Computed values

Task: estimate the r2SCAN result for an excess chlorine atom in a-Ta$_4$N (mean over cells, at the highest saddle of the easiest endless path) (remark: a learned potential made the glass).
Answer: r$_{min}$ from Cl to the host 2.34 angstrom and CN of Cl 5.3